DFT results

According to r²SCAN+rVV10, the (010) surface of CsTlTeSe2 (C2/m) (5.4 Å film) has a computed bandgap of 1.40 eV.
According to N12, a Ru3B(1 1 0) slab (Cmcm) (13.3 Å thick) has a computed bandgap of 0.00 eV.
At the DFT-HSE06 level, an Ag7Cu(1 0 0) slab (Cmmm) (19.4 Å thick) shows a computed bandgap of 0.00 eV.
According to DFT (LDA), a heazlewoodite-type Ni3Se2(10-10) slab (6.9 Å thick) has a computed bandgap of 0.00 eV.
At the HSE03 level, a Ba2Ca3Ag2(1 1 0) slab (C2/m) (12.6 Å thick) shows a computed bandgap of 0.00 eV.
According to HISS, a freestanding sheet of CuS2C2O6F6 (P-1) (layer count 2) has a computed bandgap of 5.19 eV.
According to DFT-HSE06, a FeCo3Ge(0 1 0) slab (Cmcm) (14.1 Å thick) has a computed bandgap of 0.00 eV.
According to DFT-HSE06, the (110) surface of TiNb2Ru3 (P4/mmm) (8.6 Å film) has a computed bandgap of 0.00 eV.
At the DFT-HSE06 level, a BaIrPdIn2(1 0 0) slab (P4/nmm) (9.3 Å thick) shows a computed bandgap of 0.00 eV.
According to HSE12s, an Au5Cu(0 1 0) slab (Cmmm) (12.2 Å thick) has a computed bandgap of 0.00 eV.
According to DFT-PBEsol, an ordered Hg0.2Zn0.8S0.8Se0.2(1 0 0) slab (Imm2) (5.8 Å thick) has a computed bandgap of 1.60 eV.
According to DFT-HSE06, a HgTl(1 1 0) slab (Pm-3m) (8.0 Å thick) has a computed bandgap of 0.00 eV.